First-principles data

r2SCAN with semicore states gives an O atom (bonded to 2 In and 1 Ga at 1.87 to 2.15 Å) in a-InGaZnO<sub>4</sub> (low density, 5.24 g/cc) (defect-free quenched configuration #6) (remark: such values missed their lab check; a learned potential made the glass) a ¹⁷O quadrupolar coupling constant C_Q of 4.22 MHz. r2SCAN predicts that an O atom (bonded to 1 In, 1 Ga and 1 Zn; 2.42 Å from the defect) at an O vacancy (charge +2; the missing O was bonded to 1 In, 1 Ga and 2 Zn; nearest metals Zn at 2.4 Å, In at 2.5 Å, Zn at 2.7 Å, Zn at 2.9 Å and Ga at 3.0 Å) in amorphous In-Ga-Zn-O (In:Ga:Zn = 1:1:2) (remark: such values missed their lab check; a learned potential made the glass; includes a lasting rearrangement of the glass) has a ¹⁷O quadrupolar coupling constant C_Q of 5.01 MHz and a η (EFG) of 0.42. LAK on r2SCAN geometries gives an O atom (bonded to 2 Ga and 1 Zn; 2.21 Å from the defect) at interstitial H (charge -1; as a hydroxyl; nearest metals Ga at 2.4 Å, In at 2.4 Å, Zn at 2.6 Å, In at 2.8 Å and In at 3.1 Å) in amorphous In-Ga-Zn-O (In:Ga:Zn = 10:1:1) (remark: such values missed their lab check; a learned potential made the glass; metals trap two of the electrons, and in HSE06 such forms are almost never as stable as charge +1; includes a lasting rearrangement of the glass) a ¹⁷O quadrupolar coupling constant C_Q of 4.14 MHz. LAK on r2SCAN geometries gives an O atom (bonded to 1 In, 1 Ga and 2 Zn; 2.94 Å from the defect) at an O vacancy holding one H (charge +1; as H on metal; the missing O was bonded to 3 In and 1 Zn; nearest metals Zn at 1.9 Å, In at 2.1 Å, In at 2.5 Å, In at 2.6 Å and Zn at 3.5 Å) in amorphous In-Ga-Zn-O (In:Ga:Zn = 2:1:1) (remark: such values missed their lab check; a learned potential made the glass) a ¹⁷O quadrupolar coupling constant C_Q of 2.52 MHz. LAK on r2SCAN geometries gives an O atom (bonded to 1 Ga and 2 Zn; 3.42 Å from the defect) at interstitial H (charge -1; as H on metal; nearest metals Zn at 1.6 Å, In at 2.2 Å, Ga at 2.2 Å, Ga at 3.3 Å and Zn at 3.6 Å) in amorphous In-Ga-Zn-O (In:Ga:Zn = 1:2:1) (remark: such values missed their lab check; a learned potential made the glass; usually not the lowest form at this charge; includes a lasting rearrangement of the glass) a ¹⁷O quadrupolar coupling constant C_Q of 4.47 MHz. LAK on r2SCAN geometries predicts that an O atom (bonded to 4 Zn; 2.55 Å from the defect) at an O vacancy (charge 0; the missing O was bonded to 1 In and 3 Zn; nearest metals Zn at 1.6 Å, Zn at 1.8 Å, In at 1.9 Å, Zn at 3.1 Å and Zn at 3.2 Å) in non-crystalline In-Zn oxide of metal composition In:Zn = 1:3 (remark: such values missed their lab check; a learned potential made the glass; it may ionize in a larger cell) has a ¹⁷O quadrupolar coupling constant C_Q of 3.27 MHz.